Computed values

- Rb2BiOF5 (I4mm): r²SCAN m_e* 1.08 mₑ
- BaMg2SbBi (P3m1): PBEsol+D3(BJ) m_e* 0.30 mₑ
- Cs2KNaOAt2 (Immm): r²SCAN m_e* 0.31 mₑ
- CaPtSe6 (P-1): TASK m_e* 0.22 mₑ
- Sn3Si2 (R3m): HSE06 (remark: doubtful: the gap is so narrow that the bands may be inverted) m_e* 0.15 mₑ
- KPS2 (P-3m1): SCAN m_e* 0.23 mₑ
- ScAgO2 (P63/mmc), +1% biaxial strain in the (0001) plane: r²SCAN m_e* 0.60 mₑ
- TiW2O8 (P-3m1): N12 m_e* 0.93 mₑ